Simulation summary

revTPSS predicts that GeSiO4 (C2/m, #12) (remark: doubtful: it includes the strain energy of another functional's geometry) has an energy relative to the Pmn21 ordering of -0.674 meV/atom.
HSE06 predicts that YTaO4 (Pmma, #51) (remark: doubtful: it includes the strain energy of another functional's geometry) has an energy relative to the Pmn21 ordering of 174.7 meV/atom.
PBE gives MnFeP2 (Cm) (remark: doubtful: it includes the strain energy of another functional's geometry) an energy relative to the Pmn21 ordering of 7.259 meV/atom.
WC predicts that Cu3PS4 (P2_1, #4) (remark: doubtful: it includes the strain energy of another functional's geometry) has an energy relative to the Pmn21 ordering of 121.5 meV/atom.
revPBE+SOC gives Sn2SSe (P21/c) (remark: doubtful: it includes the strain energy of another functional's geometry) an energy relative to the Pmn21 ordering of -0.999 meV/atom.
HSEsol predicts that MgZn3O4 (Pmc21) (Pmc21 order with 33% unlike pairs) (remark: doubtful: it includes the strain energy of another functional's geometry) has an energy relative to the Pmn21 ordering of -1.000 meV/atom.
GFN1-xTB (tight binding) gives W2S3Se (Pmm2, #25) an energy relative to the Pmn21 ordering of 1.306 meV/atom.